Computed values

copper (Fm-3m, no. 225), adsorbed atomic N on the (111) surface, unreconstructed, with the B step (close-packed, with a triangular microfacet), on the vicinal (332) surface with terraces 11.7 Å wide, one N per 7.6 Å of step, with N in the terrace's middle, in an hcp hollow, bonded to 3 Cu of the terrace
functional: r²SCAN+rVV10 on rescaled PBEsol geometries
remark: not checked against measurements
relative energy ΔE with respect to the most favorable terrace site: 0.10 eV